Task: estimate the transition-state theory on r2SCAN+rVV10 result for one H2 molecule in Sc<sub>2</sub>O<sub>3</sub> glass (remark: not checked against measurements; a learned potential made the glass; for the intact gas, which may also react with the glass; uncertain by an order of magnitude or more; a real film may be far more permeable; in some cells the top is approximate, as no saddle converged, or a lower path may be missing).
Answer: decadic logarithm of the gas permeability coefficient in mol/(m s Pa), low-concentration limit, 25 °C, median of 5 model cells -49.5, decadic logarithm of the gas permeability coefficient in mol/(m s Pa), low-concentration limit, 200 °C, median of 5 model cells -36.3 and decadic logarithm of the gas permeability coefficient in mol/(m s Pa), low-concentration limit, 400 °C, median of 5 model cells -29.7

Q: What does r2SCAN+rVV10//rev-vdW-DF2 give for the reaction SiH4* → SiH3* + H* on Ni/Si-terminated NiSi(111) precovered with 1.9 Me-amd per nm² (1.54 nm² cell, Me-amd: N,N'-dimethylacetamidinate) (remark: the same calculation in rev-vdW-DF2 missed its lab check on clean surfaces' barriers; the layer rearranges into a higher form than its reference, and a lower one may exist; the search may have missed a lower arrangement of the layer)?
A: The E<sub>a</sub> of the reverse step, with the products adsorbed apart as the reference is 1.24 eV.

Task: estimate the PBEsol result for Si diffusion along the Σ11 (113)[1-10] symmetric tilt grain boundary in bcc Mo (remark: the same calculation in r2SCAN missed its lab check).
Answer: segregation energy from the energetically most favorable site in bulk molybdenum (negative if exothermic) -1.24 eV

Q: What does HSE06 give for Se on As's site in zinc-blende GaAs [F-43m] (in its lowest form at each charge)?
A: The E<sub>f</sub>(strained) − E<sub>f</sub>(unstrained) for q = +1 at E<sub>F</sub> = E<sub>VBM</sub>, hydrostatic ΔV/V<sub>0</sub> = -1.5% is 28 meV, the E<sub>f</sub>(strained) − E<sub>f</sub>(unstrained) for q = +1 at E<sub>F</sub> = E<sub>VBM</sub>, hydrostatic ΔV/V<sub>0</sub> = +1.5% is -27 meV, the change in defect formation energy at -2% biaxial strain in the (001) plane for charge state +1, with the Fermi level at the VBM is 119 meV, the change in defect formation energy at +2% biaxial strain in the (001) plane for charge state +1, with the Fermi level at the VBM is 93 meV, the change in defect formation energy at -1% strain under uniaxial stress along [110], charge state +1, Fermi level at the VBM is 69 meV and the change in defect formation energy at +1% strain under uniaxial stress along [110], charge state +1, Fermi level at the VBM is 24 meV.

Q: What does r2SCAN give for diffusion of Cu along the Σ11 (113)[1-10] symmetric tilt GB in fcc Ir (remark: this method missed its lab check)?
A: The diffusion activation energy along [1-10], including any defect formation is 2.72 eV, the diffusion activation energy along [33-2], including any defect formation is 3.80 eV, the minimum activation energy over directions, referenced to bulk diffusion is -1.30 eV and the difference between grain-boundary and bulk activation energies plus segregation energy (lowest-barrier direction) is -1.53 eV.

Q: What does HSE06 on r2SCAN geometries give for a Ga atom (bonded to 4 O; to 5 O without the defect; 2.56 Å from the defect) at interstitial H (charge -1; as a hydroxyl; nearest metals Ga at 2.4 Å, In at 2.5 Å, In at 2.6 Å, Ga at 2.6 Å and Ga at 2.8 Å) in amorphous In-Ga oxide (In:Ga = 1:1) (remark: such values missed their lab check; a learned potential made the glass; it may ionize in a larger cell; metals trap two of the electrons, and in HSE06 such forms are almost never as stable as charge +1; includes a lasting rearrangement of the glass; the sign means little, as η is near 1)?
A: The NQCC C_Q for Ga-71 is 14.0 MHz.

Q: What does HSE06 give for Fe on In's site near the interface of amorphous HfO2 on amorphous In2O3 (3.0 Å into the amorphous In2O3 from interface 1) (remark: one site in one model; a metastable level; the glass itself may hold the carrier)?
A: The (+1/0) charge transition level above the a-In<sub>2</sub>O<sub>3</sub> VBM is 1.30 eV.

Task: estimate the rev-vdW-DF2 result for Al(iPr-amd)(C2H5)2 adsorbed on Al-terminated NiAl(100) (iPr-amd: N,N'-diisopropylacetamidinate) (remark: this method missed its lab check; a bond is so stretched that an adsorbate may be little more than its pieces).
Answer: adsorption energy E<sub>ads</sub> (negative = bound) -2.19 eV and reaction energy to form it from solid aluminum and gaseous CH<sub>4</sub>, NH<sub>3</sub> and H<sub>2</sub> 6.02 eV

Task: estimate the LAK on r2SCAN geometries result for GaSb (F-43m) with Mg on 6.25% of the Ga sites (1.1×10²¹ cm⁻³) (periodic array of neutral dopants, at the undoped r2SCAN+rVV10 lattice, no spin-orbit coupling) (remark: the same calculation in HSE06 missed its lab check).
Answer: upward shift of the absorption onset energy 0.728 eV, optical (conductivity) effective mass of holes 0.376 m_e and Drude plasma frequency 2.01 eV

Q: What does harmonic transition-state theory on optB88-vdW//rev-vdW-DF2 give for the reaction Al(N(CH3)2)3* + RuF5* → Al(N(CH3)2)3F* + RuF4* on Al/Ru-terminated RuAl(110) (remark: the same calculation in rev-vdW-DF2 missed its lab check on barriers; the barrier may be far too high, as the top wasn't joined to the reactant; no saddle, as the path falls straight to the products; further bonds break past the saddle)?
A: The log10 of the forward rate constant in s⁻¹ at 200 °C, per site at unit coverages is 10.0, the log10 of the forward rate constant in s⁻¹ at 300 °C, per site at unit coverages is 10.6, the log10 of the forward rate constant in s⁻¹ at 400 °C, per site at unit coverages is 11.0 and the common logarithm of the rate constant of the back reaction in s⁻¹ per site, at 300 °C and unit coverages is -1.6.

Task: estimate the r2SCAN+rVV10 result for the etch step HF(g) → F (on 3 Ti) + H (on 3 Ti) (HF breaking its H-F bond) on TiN(111) with Ti termination, clean (0.93 nm² cell) (remark: not checked against measurements; its electronic state is in doubt; r2SCAN+rVV10's magnetism here may be an artefact).
Answer: E<sub>ads</sub> before reaction (negative = bound) -0.56 eV and reaction energy from the separated reactants to the product -3.79 eV

Task: estimate the rev-vdW-DF2 result for CH<sub>3</sub>OH* dissociation to CH<sub>2</sub>OH* + H* on O/Rh(111) with 11.9 O atoms/nm² (1.01 nm² cell) (remark: this method missed its lab check on clean surfaces' barriers; the layer rearranges into a higher form than its reference, and a lower one may exist; the barrier may be too high, as the path starts above the reactants' lowest state).
Answer: E<sub>a</sub> of the reverse step, with the products adsorbed apart as the reference 0.27 eV

Q: What does HSE06 give for an N vacancy near the interface of Si3N4 on GaN(1-100) (2.5 Å into the amorphous Si3N4 from interface 2, at a site bonded to 3 Si) (remark: one site in one model; one charge is only metastable; this method missed its lab check; includes rebonding)?
A: The ε<sub>vert</sub>(-1→0) − E<sub>VBM</sub>(GaN) is 2.22 eV, the Franck-Condon relaxation energy in charge state 0 after the vertical transition from -1 is 1.55 eV and the configuration coordinate displacement ΔQ for the 0/-1 transition is 6.5 amu^½ Å.

Task: estimate the one-shot HSE06 on r2SCAN+rVV10 orbitals and geometries result for a Pca2_1 HfO<sub>2</sub> (010) slab in vacuum (4 cation layers) (polar axis c, with 2 H2O taken up on each face per 26 Å² cell) (remark: the same calculation in r2SCAN+rVV10 missed its lab check; the bare film is only metastable).
Answer: ΔE<sub>ads</sub> per H<sub>2</sub>O vs. the bare slab (exothermic if negative) -1.633 eV

Q: What does LAK on r2SCAN geometries give for an O atom (bonded to 2 In and 1 Ga; 3.64 Å from the defect) at an O vacancy with one H 2.5 Å away (charge -1; as H on metal; the missing O was bonded to 4 In; the metals nearest to the vacant site are In at 1.9 Å, In at 2.0 Å, In at 2.0 Å, In at 2.4 Å and In at 3.7 Å) in a-InGaZnO (In:Ga:Zn = 4:1:1) (remark: such values missed their lab check; a learned potential made the glass; the structure isn't a minimum in HSE06; it may ionize in a larger cell; metals trap two of the electrons, and in HSE06 such forms are almost never as stable as charge +1; includes a lasting rearrangement of the glass)?
A: The C_Q(¹⁷O) is 4.77 MHz.

Q: What does r2SCAN ΔSCF on r2SCAN+rVV10 geometries give for a surface O atom (bonded to H and Al, and to Ta of the adsorbate; donating an H bond to O; 0.6 Å below the adsorbate-free surface's top heavy atom) beside intact adsorbed Ta(NMe2)5 on a-Al<sub>2</sub>O<sub>3</sub> with OH coverage of 7.2 nm⁻² (coverage 0.45 per nm²) (remark: its lab check passed, but had no case like this; one small patch, and a learned potential made the glass; the surface is metastable, as it has a lower form; partly dissociated, with a bond stretched by over 18%; at best metastable, as a reacted form is lower; a bond of the surface opens)?
A: The O 1s BE (vs. E<sub>vac</sub> of the adsorbate-free surface, one-point calibration to experiment) is 536.54 eV, the ΔE<sub>B</sub>(O 1s) relative to the substrate line is 0.51 eV, the O 1s CLS in the initial-state approximation, relative to the substrate peak is 0.46 eV and the relaxation contribution to the O 1s chemical shift with respect to the substrate peak is 0.05 eV.

Q: What does PBEsol on r2SCAN geometries give for La diffusing by the vacancy mechanism in cubic TaC [Fm-3m, cubic] (on Ta's site, paired with a vacancy of Ta, rich limits set by the pure elements or spontaneous vacancies, ignoring other compounds) (remark: the same calculation in r2SCAN missed its lab check; diffusion in real samples may be far faster)?
A: The activation energy for diffusion including vacancy formation in the tantalum-rich limit is 8.43 eV and the activation energy for diffusion including vacancy formation in the carbon-rich limit is 8.00 eV.

Task: estimate the LAK on r2SCAN geometries result for an O atom (bonded to 1 In and 2 Ga; 1.97 Å from the defect) at an O vacancy (charge +2; the missing O was bonded to 3 Ga; nearest metals Ga at 2.1 Å, Ga at 2.3 Å, Ga at 2.7 Å, Ga at 2.7 Å and Ga at 3.8 Å) in amorphous In-Ga oxide (In:Ga = 1:5) (remark: such values missed their lab check; a learned potential made the glass).
Answer: C_Q(¹⁷O) 4.53 MHz

Task: estimate the LAK on r2SCAN geometries result for an In atom (bonded to 5 O; to 4 O without the defect; 2.67 Å from the defect) at interstitial H (charge -1; as a hydroxyl; nearest metals Zn at 2.5 Å, In at 2.6 Å, In at 2.6 Å, In at 2.7 Å and In at 3.1 Å) in amorphous indium-zinc oxide (5:1 In:Zn) (remark: such values missed their lab check, which had only other elements; a learned potential made the glass; it may ionize in a larger cell; metals trap two of the electrons, and in HSE06 such forms are almost never as stable as charge +1; includes a lasting rearrangement of the glass).
Answer: C_Q (e²qQ/h) of ¹¹⁵In -190 MHz

Q: What does r2SCAN give for Se on the O site in α-BeO?
A: The unpaired-spin count for q = +6 is 0.0, the unpaired-spin count for q = +4 is 0.0, the unpaired-spin count for q = +3 is 1, the unpaired-spin count for q = +2 is 0.0, the unpaired-spin count for q = +1 is 1 and the unpaired-spin count for q = 0 is 0.0.

Task: estimate the LAK on r2SCAN geometries result for an O atom (bonded to 2 In and 2 Ga; 2.74 Å from the defect) at an O vacancy holding two H (charge 0; as two H on metals; the missing O was bonded to 1 In, 1 Ga and 1 Zn; nearest metals Ga at 1.8 Å, Zn at 1.9 Å, In at 2.2 Å, Ga at 3.2 Å and Ga at 3.5 Å) in a-InGaZnO (In:Ga:Zn = 3:2:1) (remark: such values missed their lab check; a learned potential made the glass).
Answer: C_Q(¹⁷O) 2.24 MHz

Task: estimate the r2SCAN+rVV10 result for the reaction Si-CH3 + CH3OH → Si-OCH3 + CH4 of one molecule with one Si-CH3 bond in porous OSG (SiCOH) with CH3/Si = 2/3 (Si<sub>27</sub>C<sub>18</sub>O<sub>45</sub>H<sub>54</sub> cell) (at one 1.84 Å bond picked for a low transition state, with the attacked Si bonded to 3 O and 1 C, and the leaving C to 3 H and 1 Si at angles of 110°, 111° and 111° to the bond, at the transition state) (remark: the glass is a bond-switching model).
Answer: q<sub>Bader</sub>(attacked Si) 3.20 e, QTAIM charge of the leaving C atom -0.64 e, Bader charge on the O atom of the molecule -1.31 e and net Bader charge on the transferring H 0.56 e

Q: What does r2SCAN give for scandium at a coherent Σ3 (111)[1-10] twin boundary in face-centered cubic copper (substituting for Cu, 6.02 solute atoms per nm²) (remark: the solute's site lies off the boundary plane)?
A: The closest Sc-Cu approach is 2.53 Å, the Bader charge of the Sc solute is 1.46 e and the segregation-induced normal expansion of the grain boundary, relative to the undecorated boundary is 0.26 Å.

Q: What does HSE06+D3(BJ)//r2SCAN+rVV10 give for a single Co adatom on bare rutile TiO2(110) (remark: the same calculation in r2SCAN+rVV10 missed its lab check on metal adatoms; the adatom is metastable, as it's lower once it enters or rearranges the surface; the program warned about an electronic state; may depend on the cell and k-mesh; depends on the slab's thickness)?
A: The adsorption energy relative to the free atom (negative = bound) is -1.957 eV.

Q: What does r2SCAN give for an O atom (bonded to 1 In and 2 Ga; to 1 In, 2 Ga and 1 Zn without the defect; 3.91 Å from the defect) at an O vacancy (charge +2; the missing O was bonded to 2 Ga and 1 Zn; nearest metals Ga at 2.0 Å, Ga at 2.3 Å, Ga at 2.6 Å, Zn at 2.7 Å and In at 3.4 Å) in a-InGaZnO (In:Ga:Zn = 1:4:1) (remark: such values missed their lab check; a learned potential made the glass; includes a lasting rearrangement of the glass)?
A: The C_Q(¹⁷O) is 4.28 MHz and the EFG asymmetry parameter η is 0.46.

Task: estimate the G0W0@ωB97X-D3(BJ)//ωB97X-D3(BJ) result for gaseous ZnMe(CF3) (name: methyl(trifluoromethyl)zinc) (remark: not checked against measurements).
Answer: ionisation energy of occupied level 8, counted from the highest, degenerate levels grouped 17.9 eV, ionisation energy of occupied level 9, counted from the highest, degenerate levels grouped 18.9 eV, ionisation energy of occupied level 10, counted from the highest, degenerate levels grouped 19.3 eV, ionisation energy of occupied level 11, counted from the highest, degenerate levels grouped 22.5 eV, ionisation energy of occupied level 12, counted from the highest, degenerate levels grouped 22.7 eV and ionisation energy of occupied level 13, counted from the highest, degenerate levels grouped 37.3 eV

Task: estimate the PBEsol result for a single Co adatom on Pt(111) with both in-plane lattice constants reduced by 3% (remark: the same calculation in r2SCAN+rVV10 missed its lab check on metal adatoms).
Answer: adsorption energy relative to the free atom (negative = bound) -4.343 eV

Q: What does HSE06 ΔSCF on r2SCAN+rVV10 geometries give for a C atom (in C11H22HfN3; bonded to H, 2 C and Hf; one of 4 alike) of reacted HfCp(NMe2)3 (split into C11H22HfN3 (on N and Si) and H (on N)) on beta-Si<sub>3</sub>N<sub>4</sub> (0001) (clean surface) (coverage 0.67 per nm²) (remark: not checked against measurements; the surface is metastable, as it has a lower form; other products may be lower)?
A: The C 1s binding energy shift relative to C bonded to H, 2 C and Hf in gas-phase HfCp(NMe2)3 is 0.33 eV.

Task: estimate the rev-vdW-DF2 result for atomic H on the Ru(10-10) surface (the most weakly bound atom of an adsorbed layer of 10.1 H atoms/nm² (7 per cell), with the others left on the surface, most stable site).
Answer: maximum displacement of a substrate atom due to all H atoms in the supercell 0.08 Å and lattice distortion energy of the host per cell, induced by all H atoms together 0.15 eV

Q: What does r2SCAN give for Co migration by the vacancy mechanism in IrO2 [P42/mnm] (on Ir's site, paired with a vacancy of Ir) (remark: not checked against measurements; a lower path may be missing; activation energies built on it missed their lab check)?
A: The diffusion barrier along [1-10] is 4.30 eV, the upper bound on the 3D migration barrier is 4.49 eV and the maximum saddle-point energy of the dopant-moving jumps, with the lowest dopant–vacancy pair as zero is 2.36 eV.

Q: What does RPBE at r2SCAN's lattice give for a Li–In defect pair (Li<sub>Ga</sub>–In<sub>Ga</sub>) in α-GaN (charge -2, Cs symmetry, local vibrational mode: the 3rd highest of 9, mostly of atoms other than the defect's Li) (remark: may lie within the host's longitudinal optical band)?
A: The ω<sub>harm</sub> is 730 cm-1.

Task: estimate the r2SCAN result for an O atom (bonded to 2 In and 2 Zn; 2.87 Å from the defect) at an O vacancy (charge +2; the missing O was bonded to 2 In and 2 Zn; nearest metals Zn at 2.2 Å, In at 2.5 Å, In at 2.6 Å, Zn at 2.7 Å and Zn at 3.1 Å) in amorphous indium-zinc oxide (1:2 In:Zn) (remark: such values missed their lab check; a learned potential made the glass).
Answer: C_Q(¹⁷O) 5.34 MHz and EFG asymmetry parameter η 0.13